{"formula": "AuGa5O36Sc18", "sg": "P-1, triclinic", "xc": "HSE", "mean atomic volume [Å^3/atom]": 11.5}
{"formula": "LaS4SbSr", "sg": "Pnma, orthorhombic", "xc": "r2SCAN+rVV10", "mean atomic volume [Å^3/atom]": 25.0}